We ran EAM (force field) on Fe2Ni5Pd5 (Pmm2) (Pmm2 order with 67% unlike pairs) and found that its lowest optical phonon at the zone centre (negative if imaginary) is 77.13 cm⁻¹.

We ran MACE-MPA-0 (machine-learned potential) on Cr4BC (I422, #97) and found that its lowest optical phonon at the zone centre (negative if imaginary) is -276.1 cm⁻¹.

We ran HSE12 on Co2Ga2Sn (P-3m1) and found that its lowest optical phonon at the zone centre (negative if imaginary) is 123.7 cm⁻¹.

When Pt6InSb (P4/mmm, #123) is calculated with PBEsol, the lowest optical phonon at the zone centre (negative if imaginary) is 64.84 cm⁻¹.

When indium(I) bromide (Cmcm, #63) (-4.5% equibiaxial strain in (010)) is calculated with LDA, the lowest optical phonon at the zone centre (negative if imaginary) is 28.83 cm⁻¹.

When Cs2KIrO6 (Fm-3m, #225) is calculated with r²SCAN, the lowest optical phonon at the zone centre (negative if imaginary) is 67.23 cm⁻¹.

We ran PBEsol on KScSSe (R3m, #160) and found that its lowest optical phonon at the zone centre (negative if imaginary) is 110.7 cm⁻¹, its mean electronic relative permittivity is 6.376, its long-wavelength refractive index (mean over directions) is 2.525 and its birefringence (extraordinary less ordinary index) is -0.512.

When TiCuFeAl (F-43m, #216) is calculated with r²SCAN, the lowest optical phonon at the zone centre (negative if imaginary) is 181.1 cm⁻¹.

When AgPS2 (P4mm, #99) is calculated with r²SCAN, the lowest optical phonon at the zone centre (negative if imaginary) is -277.8 cm⁻¹.

When C8H6O4 (P-1, #2) (at p = 4 GPa) is calculated with r2SCAN+D3(BJ), the lowest optical phonon at the zone centre (negative if imaginary) is 90.72 cm⁻¹.

When CoNi3 (I4/mmm) is calculated with EAM (force field), the lowest optical phonon at the zone centre (negative if imaginary) is 205.3 cm⁻¹.

When CrFe5Zn2 (I4/mmm, #139) is calculated with PET-OMat-S (machine-learned potential), the lowest optical phonon at the zone centre (negative if imaginary) is 130.5 cm⁻¹.

When rosiaite-type nickel antimonate is calculated with PET-OMat-S (machine-learned potential), the lowest optical phonon at the zone centre (negative if imaginary) is 117.2 cm⁻¹.

We ran MACE-MPA-0 (machine-learned potential) on CuAl3P2S2 (P-4m2, #115) and found that its lowest optical phonon at the zone centre (negative if imaginary) is 70.04 cm⁻¹.

We ran PET-OMat-S (machine-learned potential) on tetragonal cesium superoxide (+2.4% equibiaxial strain in (001)) and found that its lowest optical phonon at the zone centre (negative if imaginary) is 76.51 cm⁻¹.

We ran LDA on Sc2PdZn (Fm-3m) (remark: doubtful: differences from other cells or methods may come from unequal k-meshes, smearings or other settings) and found that its lowest optical phonon at the zone centre (negative if imaginary) is 92.54 cm⁻¹.

When ZrNbSi2As2 (P4mm, #99) is calculated with PBEsol, the lowest optical phonon at the zone centre (negative if imaginary) is 110.7 cm⁻¹.

When Co2NiCu (P4mm, #99) is calculated with PBEsol, the lowest optical phonon at the zone centre (negative if imaginary) is 151.9 cm⁻¹.

When NbW2Pt2Al4 (C222, #21) is calculated with PET-OMAD-S (machine-learned potential), the lowest optical phonon at the zone centre (negative if imaginary) is -91.13 cm⁻¹.

When SrCaAs4 (C2/m, #12) is calculated with PET-MAD-S 1.6 (machine-learned potential), the lowest optical phonon at the zone centre (negative if imaginary) is 54.28 cm⁻¹.

We ran PBEsol on α-Y2Si2O7 (P-1) and found that its lowest optical phonon at the zone centre (negative if imaginary) is 51.22 cm⁻¹, its mean electronic relative permittivity is 3.557 and its long-wavelength refractive index (mean over directions) is 1.886. In the lab, Y2Si2O7 (phase not stated) shows a refractive index of 1.744 (at 589 nm, greatest principal value).

We ran vdW-DF on RuPtAl2 (P4/mmm, #123) and found that its lowest optical phonon at the zone centre (negative if imaginary) is 109.9 cm⁻¹.

We ran rev-vdW-DF2 on HIrS2 (Pmn2_1, #31) and found that its lowest optical phonon at the zone centre (negative if imaginary) is 91.23 cm⁻¹, its onset of strong absorption (10 per μm) is 1.167 eV, its refractive index at 193 nm is 2.038 and its extinction coefficient at 193 nm is 1.493.

We ran LDA on MgCuS2 (P3m1) and found that its lowest optical phonon at the zone centre (negative if imaginary) is 59.49 cm⁻¹.